DFT results

- a free-standing (111) film of 5 cation layers cut from polar orthorhombic (Pca21) Hf0.5Zr0.5O2, polar axis c, Hf and Zr in alternate planes, with 1 H2O taken up on each face per 45 Å² cell: r2SCAN on r2SCAN+rVV10 geometries (remark: not checked against measurements; includes the effect of the field from its faces' net charge) excess energy per surface area (mean of both faces, relative to the crystal and free H2O at 0 K) 0.854 J/m², energy relative to the bulk monoclinic (P21/c) phase and free H2O at 0 K 296.6 meV per cation
- a free-standing (100) film of 3 cation layers cut from polar orthorhombic (Pca21) ZrO2, polar axis c, bare: r2SCAN+rVV10 (remark: not checked against measurements; the film left that phase as it relaxed, and what it became depends on the search) excess energy per surface area (mean of both faces, relative to the crystal) 1.648 J/m², energy relative to the bulk monoclinic (P21/c) phase 917.5 meV per cation, magnitude of the difference between its faces' vacuum levels 0.01 eV
- free-standing HfO2 slab (parent phase: non-polar orthorhombic Pbcn, orientation: (001), cation layers: 2), hkl relative to a 4.9 Å × 5.7 Å × 5.2 Å cell, unpassivated: HSE06 on r2SCAN+rVV10 geometries (remark: not checked against measurements; the film left that phase as it relaxed, and what it became depends on the search) excess energy per surface area (mean of both faces, relative to the crystal) 1.327 J/m², energy relative to the bulk monoclinic (P21/c) phase 1223.8 meV per cation, magnitude of the difference between its faces' vacuum levels 0.00 eV